When one CO molecule in hydrogenated amorphous silicon carbon nitride (SiCN:H) with 39 at.% H (model composition Si₃₆N₂₂C₂₈H₅₄) (at one cell's bottleneck, in a ring of 12 Si, 5 C and 7 N atoms, centred 1.38 Å from the nearest atom of the undisturbed glass, closest contact C to H 2.02 Å) is calculated with rev-vdW-DF2 on r2SCAN+rVV10 geometries (remark: not checked against measurements; the glass is a bond-switching model; for the intact gas, which may also react with the glass), the barrier to permeation (highest point of the easiest path through the glass, relative to the free gas) is 1.40 eV and the barrier to diffusion (highest point of the easiest path through the glass, relative to the lowest site) is 1.78 eV.

When a surface Y atom (bonded to 5 O, and to 2 C of the adsorbate; 1.6 Å below the adsorbate-free surface's top heavy atom) beside the adsorbed product of the step OH* + aniline → NHPh* + H2O on (111) facet of Y₂O₃ in the bixbyite structure, hydroxylated to 3.1 bridging OH per nm² (adsorbed at a surface density of 0.52 × 10¹⁴ per cm²) is calculated with r2SCAN on r2SCAN+rVV10 geometries (remark: the product may have lower forms), the Bader charge of Y (ground state) is 2.18 e and the Bader charge of Y (with the core hole, counting its charge) is 2.46 e.